Calculated properties

Within HSE06, α-MoNiO4 (1 1 -1) in No. 12 (top layer 3 O, then Mo, from the bulk band edges) is found to have an ionisation energy of 8.7 eV.

The (10-14) surface of RbYS2 in R-3m (ending in S over RbY, from the bulk band edges) was studied in r²SCAN+rVV10, where its ionisation energy equals 4.9 eV.

The (100) surface of MnTiF6 in Fm-3m (ending in F over MnTiF4, from the bulk band edges) was studied in HSE06, where its ionisation energy equals 8.5 eV.

The (010) surface of C7H7KO6S in P-1 (ending in H over O, from the bulk band edges) was studied in HSE06, where its ionisation energy equals 7.1 eV.

CaNiC2O6 (10-14) in No. 148 (top layer O, then O and C, from the bulk band edges) was studied in r²SCAN+U, where its ionisation energy equals 6.6 eV.

Within HSE06, FeLa3O7 (1 0 1) in No. 63 (top layer a half-occupied layer of O, then O and O, from the bulk band edges) is found to have an ionisation energy of 6.0 eV.

GaZn2AgO4 (1 0 1) in No. 121 (top layer a half-occupied layer of Ag, then O, from the bulk band edges) was studied in r²SCAN, where its ionisation energy equals 5.8 eV.

Within HSE06, AlTl2F5 (1 0 0) in No. 63 (top layer a half-occupied layer of Tl, then F, from the bulk band edges) is found to have an ionisation energy of 6.6 eV.

InMgBr3 (0 0 1) in No. 62 (top layer Br, then In, from the bulk band edges) was studied in HSE06, where its ionisation energy equals 5.9 eV.

KOH·4H2O (0 1 0) in No. 14 (top layer H, then H and O, from the bulk band edges) was studied in r²SCAN+rVV10, where its ionisation energy equals 6.0 eV.

Within r²SCAN+U, V2MgO4 (1 1 0) in No. 88 (top layer a half-occupied layer of Mg, then V2O4, pattern: 1 of 2 that end so, from the bulk band edges) is found to have an ionisation energy of 4.2 eV.

Within HSE06, Ge2Se3S (4 0 -1) in No. 8 (top layer Se, then Se, from the bulk band edges) is found to have an ionisation energy of 6.4 eV.

The (100) surface of Lu2CdS4 in Fd-3m (ending in half a plane of Cd over 2 S, from the bulk band edges) was studied in r²SCAN, where its ionisation energy equals 6.0 eV.

The (10-11) surface of akimotoite (MgSiO3) in R-3 (ending in O over Si, from the bulk band edges) was studied in HSE06, where its ionisation energy equals 9.8 eV.

Within HSE06, the (10-1) surface of NdSBr in P21/c (ending in Br over Nd, from the bulk band edges) (remark: 4f levels left out) is found to have an ionisation energy of 6.5 eV.

Ca6Te5Se (1 0 -1) in No. 12 (top layer Ca, then Ca4Te5Se, from the bulk band edges) was studied in r²SCAN+rVV10, where its ionisation energy equals 4.7 eV.

Within r²SCAN+rVV10, SiTe2 (1 1 0) in No. 72 (top layer Te, then Te and 2 Si, from the bulk band edges) is found to have an ionisation energy of 5.2 eV.

Ni3O4 (1 1 1) in No. 65 (top layer O, then O and 2 Ni, from the bulk band edges) was studied in r²SCAN+U, where its ionisation energy equals 7.0 eV.

Within r²SCAN, RuSr4O6 (11-20) in No. 167 (top layer 2 Sr, then 2 O, from the bulk band edges) is found to have an ionisation energy of 2.1 eV.

The (100) surface of SrCu4S3 in Cmcm (ending in SrCu4S3 over SrCu4S3, from the bulk band edges) was studied in r²SCAN, where its ionisation energy equals 4.2 eV.

Within r²SCAN+rVV10, the (30-1) surface of Zn2TeSe in Cm (ending in Zn2TeSe (out of Zn3Te2Se2) over Zn, from the bulk band edges) is found to have an ionisation energy of 5.6 eV.

Within r²SCAN, TiZr3Ba4O12 (0 0 1) in No. 123 (top layer ZrO2, then BaO, ZrO2, BaO and ZrO2, from the bulk band edges) is found to have an ionisation energy of 5.6 eV.

Within HSE06, PuRb2O2Cl4 (1 0 0) in No. 12 (top layer Rb, then O, from the bulk band edges) is found to have an ionisation energy of 7.2 eV.

Sm2OS2 (0 0 1) in No. 14 (top layer S, then S and O, from the bulk band edges) was studied in HSE06 (remark: 4f levels left out), where its ionisation energy equals 6.7 eV.